Task: estimate the DFT (r2SCAN) result for Ni9ZnGa2 [P4/mmm].
Answer: net magnetic moment μ 0.28 μ_B/atom

Task: estimate the DFT (r2SCAN) result for KSi$_3$As$_2$P [Pbam].
Answer: incompressibility 31 GPa

Q: What does DFT (r2SCAN) give for Be$_2$SrSiO$_5$ [P31c]?
A: The volume is 9.7 Å3/atom.

Q: What does hybrid DFT (HSE06) give for CdNH$_3$F$_2$ [R3m]?
A: The calculated band gap is 4.79 eV.